Calculated properties

We ran r2SCAN+rVV10 on a free-standing SnO2(110) thin film (rutile, P42/mnm, 4 cation layers) (cell: 2×1, cell area: 43 Å², HF uptake: 4 per face per cell) (remark: the same calculation in HSE06 missed its lab check; some molecules are loosely bound and turn easily; sensitive to the arrangement of H; the k-mesh can miss a band edge) and found that its bulk-referenced ionization potential (average of the two surfaces) is 8.89 eV.
When an m-Hf0.5Zr0.5O2 (001) slab in vacuum (P21/c, 6 cation layers) (Hf and Zr on alternating planes, 2×1 lateral cell, bare faces, 2 Ga_Hf + 1 V_O in each 53 Å² cell, dopants at the film centre) is calculated with one-shot HSE06 on r2SCAN+rVV10 orbitals and geometries (remark: not checked against measurements; the doped film is only metastable; the k-mesh can miss a band edge), the ionisation energy at the face with the higher vacuum level before doping is 8.37 eV, the ionization potential, face with the lower vacuum level before doping is 8.12 eV, the EA, face with the higher undoped vacuum level is 3.35 eV, the electron affinity at the face with the lower vacuum level before doping is 3.11 eV and the calculated VBM–CBM gap (counting any surface states) is 5.01 eV.